| Compound | Space group | Theory | Calculated band gap [eV] |
|---|---|---|---|
| KAlC₂N₄ | I4₁/acd | HSE | 5.46 |
| Bi2SnSe4 | R-3m | HSE | 0.74 |
| TaUB₄ | P6/mmm | r²SCAN | 0.00 |
| AgMgF5 | P21/m | HSE | 3.50 |
| YGeSbO₆ | P312 | HSE | 5.61 |
| tungsten sulfide tetrachloride | P-1 | HSE | 2.75 |
| KSCN | Pmn21 | HSE | 5.44 |
| LiAsP₂O₇ | P1 | DD-r2SCANH with spin-orbit coupling | 7.59 |